First-principles data

At the r2SCAN meta-GGA level, W_Mo at the (211) twin boundary in C11b MoSi2 (one solute per 0.85 nm² of GB, occupying the most loosely packed Mo site) (remark: not checked against measurements) shows a segregation energy from a substitutional site in bulk MoSi2 (negative if bound) of 0.01 eV.

According to RPBE, S on the Si site at the tetragonal MoSi2(110)/Si-terminated 3C-SiC(111) coincidence interface (solute coverage 1 atom per 0.71 nm², 4:9 coincidence cell, 0.1° rotation, SiC strained -2% and -2.3%) (remark: not checked against measurements; an idealized interface, with no sites tried inside the SiC) has a segregation energy from a substitutional site in bulk MoSi2 (negative if bound) (most stable site) of -1.86 eV.

According to RPBE, Mn substituting for Mo at the coincidence interface of tetragonal MoSi2(110) with Ti-terminated TiN(111) (one solute atom per 0.71 nm², matched at 4:9 surface cells, rotated by 0.1°, TiN strained by 0.9% and 0.6%) (remark: not checked against measurements; an idealized interface, with no sites tried inside the TiN) has a segregation energy from a substitutional site in bulk MoSi2 (negative if bound) (most stable site) of -0.61 eV.